Calculated properties

Within r²SCAN+rVV10, CuPd(110) on delafossite-structured PtCoO2(11−20) is found to have a work of separation of 2.46 J m-2, a work of adhesion (capped at twice the metal surface energy) of 2.46 J m-2, a Young–Dupré contact angle of 75 degrees and an interface spacing of 1.96 Å.
Within r²SCAN+rVV10, Pt(001) on Si3N4(0001) (β-silicon nitride type) (remark: this method failed its lab check) is found to have a work of separation of 2.32 J m-2, a work of adhesion (capped at twice the metal surface energy) of 2.32 J m-2 and a Young–Dupré contact angle of 94 degrees.
Ta(110) on HfO2(001) (baddeleyite type) was studied in r²SCAN+rVV10 (remark: this method failed a lab check: a work of adhesion's change between two substrates), where its work of separation equals 2.44 J m-2, its work of adhesion (capped at twice the metal surface energy) equals 2.44 J m-2 and its Young–Dupré contact angle equals 98 degrees.
Within r²SCAN+rVV10, cubic LuPd(111) on an orthorhombic SrCaGe(001) substrate (remark: this method failed a lab check: work of separation) is found to have a work of separation of 1.79 J m-2.
cubic InP(100) on an orthorhombic Sr3Sn2O7(100) substrate was studied in r²SCAN+rVV10, where its work of separation equals 1.00 J m-2, its minimum interfacial distance equals 2.16 Å and its interface dipole potential equals 2.11 eV.
Within r²SCAN+rVV10, P6/mmm TaB2(0001) on P-3m1 Li2CeP2(0001) (remark: this method failed a lab check: work of separation) is found to have a work of separation of 2.13 J m-2.
Within r²SCAN+rVV10, rhombohedral GeTe(11-20) on an anosovite-type Ta3N5(001) substrate is found to have a work of separation of 1.02 J m-2, a minimum interfacial distance of 1.97 Å and an interface dipole potential of 1.55 eV.
rhombohedral Sb(0001) on a hexagonal CdSe(0001)A substrate was studied in r²SCAN+rVV10 (remark: this method failed a lab check: work of separation), where its work of separation equals 0.42 J m-2.
orthorhombic CaAg(010) on a body-centered tetragonal Pa(110) substrate was studied in r²SCAN+rVV10, where its work of separation equals 1.47 J m-2, its minimum interfacial distance equals 3.18 Å and its interfacial contact potential equals -1.02 eV.
Pm-3n V3Sb(100) on Fm-3m PbS(100) was studied in r²SCAN+rVV10 (remark: this method failed a lab check: work of separation), where its work of separation equals 2.07 J m-2.
two-layer PbBi2Se4 was studied in r²SCAN+rVV10 (remark: this method failed a lab check: work of separation), where its work of separation equals 0.297 J m-2.
Within r²SCAN+rVV10, Ir(111) on MnP-structured PdSi(111) (remark: this method failed its lab check) is found to have a work of separation of 3.47 J m-2, a work of adhesion (capped at twice the metal surface energy) of 3.47 J m-2 and a Young–Dupré contact angle of 79 degrees.
Within r²SCAN+rVV10, cubic LaS(100) on a delafossite PtCoO2(01-12) substrate is found to have a work of separation of 2.17 J m-2, a minimum interfacial distance of 2.27 Å and an interfacial contact potential of -3.04 eV.
body-centered cubic Ta(100) on a cubic HfN(100) substrate was studied in r²SCAN+rVV10, where its work of separation equals 5.00 J m-2, its minimum interfacial distance equals 2.21 Å and its interfacial contact potential equals 2.08 eV.
Within r²SCAN+rVV10, W(110) on Ta-terminated ε-Fe2N-structured Ta2N(0001) is found to have a work of separation of 6.84 J m-2, a work of adhesion (capped at twice the metal surface energy) of 6.84 J m-2, a Young–Dupré contact angle of 42 degrees and an interface spacing of 2.27 Å.
P41212 TeO2(110) on C2/c MgGeO3(11-1) was studied in r²SCAN+rVV10, where its work of separation equals 1.35 J m-2, its minimum interfacial distance equals 1.78 Å and its interface dipole potential equals -1.07 eV.
Within r²SCAN+rVV10, tetragonal CdZnTe2(112) [zincblende (110)] on a tetragonal InGaSb2(100) [zincblende (110)] substrate, coincidence cell 4 is found to have a work of separation of 0.95 J m-2, a minimum distance across the interface of 2.63 Å and an interface dipole energy of 0.17 eV.
Within r²SCAN+rVV10, I41/a HfGeO4(112) on Fm-3m PbSe(110) is found to have a work of separation of 0.88 J m-2, a minimum interfacial distance of 2.33 Å and an interface dipole potential of 1.23 eV.
Within r²SCAN+rVV10, P63/mmc Nb2GaC(0001) on Fm-3m MgS(100) (remark: this method failed a lab check: work of separation) is found to have a work of separation of 1.80 J m-2.
Within r²SCAN+rVV10, tetragonal ZrAl3(001) on a cubic TaN(100) substrate is found to have a work of separation of 2.35 J m-2, a minimum interfacial distance of 2.08 Å and an interfacial contact potential of 1.17 eV.
Within r²SCAN+rVV10, cubic BaTe(100) on a ferroelectric orthorhombic HfO2(100) substrate is found to have a work of separation of 0.86 J m-2, a minimum interfacial distance of 2.80 Å and an interface dipole potential of -1.07 eV.
Os(0001) on Sr-terminated orthorhombic perovskite-structured SrZrO3(101) was studied in r²SCAN+rVV10 (remark: this method failed a lab check: a work of adhesion's change between two substrates), where its work of separation equals 0.94 J m-2, its work of adhesion (capped at twice the metal surface energy) equals 0.94 J m-2 and its Young–Dupré contact angle equals 138 degrees.
hexagonal VB2(10-11) on a rhombohedral Bi2Te2Se(0001) substrate was studied in r²SCAN+rVV10 (remark: this method failed a lab check: work of separation), where its work of separation equals 0.55 J m-2.
tetragonal Ni3P(110) on a tetragonal LaOCl(001) substrate was studied in r²SCAN+rVV10 (remark: this method failed a lab check: work of separation), where its work of separation equals 0.50 J m-2.
Within r²SCAN+rVV10, hexagonal WC(10-10) on a tetragonal WSi2(001) substrate is found to have a work of separation of 3.63 J m-2, a minimum interfacial distance of 1.83 Å and an interfacial contact potential of 0.84 eV.
α-Tl(10-10) on an orthorhombic Rh2O3(010) substrate was studied in r²SCAN+rVV10 (remark: this method failed a lab check: work of separation), where its work of separation equals 1.92 J m-2.
Ni(001) on rock salt-structured LiF(110) was studied in r²SCAN+rVV10 (remark: this method failed a lab check: a work of adhesion's change between two substrates), where its work of separation equals 0.74 J m-2, its work of adhesion (capped at twice the metal surface energy) equals 0.74 J m-2 and its Young–Dupré contact angle equals 138 degrees.
Within r²SCAN+rVV10, Fm-3m LaSe(100) on P-3m1 Ba5Nb4O15(0001) (remark: this method failed a lab check: work of separation) is found to have a work of separation of 1.10 J m-2.
Within r²SCAN+rVV10, I-42m Cu2HgGeS4(001) on Pnnm FeP2(101) is found to have a work of separation of 1.13 J m-2, a minimum interfacial distance of 2.26 Å and an interface dipole potential of -0.15 eV.
F-43m NiMnSb(111) on Fm-3m SrF2(111) was studied in r²SCAN+rVV10 (remark: this method failed a lab check: work of separation), where its work of separation equals 1.15 J m-2.
Within r²SCAN+rVV10, P21/c Co2Al9(101) on Fm-3m Rb2Te(111) (remark: this method failed a lab check: work of separation) is found to have a work of separation of 0.64 J m-2.
Within r²SCAN+rVV10, Im-3m Ta(111) on P6322 BaAl2O4(0001) (remark: this method failed a lab check: work of separation) is found to have a work of separation of 2.17 J m-2.